Computed values

## Be11CrSe12 [Fdd2], (101) surface
DFT-r2SCAN results
remark: perhaps lowered by a distortion
γ_surf: 0.14 J/m²

## Be2SiC2 [P42/nmc], (102) surface
r2SCAN+rVV10 results
γ_surf: 1.86 J/m²

## orthorhombic K2AuAs [Cmcm], (100) slab
DFT-r2SCAN results
γ_surf: 0.29 J/m²

## Ge5Si3 [P-43m], (111) surface
DFT-r2SCAN results
remark: may be polar
γ_surf: 1.41 J/m²